DFT results

crystal & case & functional & remark & E_kin(reflected Xe) [eV] & E_out/E_in for reflected Xe [%] & exit angle of the scattered Xe from the surface normal [deg] & θ_scat of reflected Xe (measured from the incident direction) [deg] \\
\hline
bare Pt(111) surface & one impact of a neutral 4 eV Xe atom, incident at 45° from the normal, on a line that passes 1.31 Å from Pt at the top and 1.61 Å from Pt at the top, slab at 0 K & r²SCAN molecular dynamics & not checked against measurements; one trajectory, not a mean & 2.63 & 65.7 & 55 & 80 \\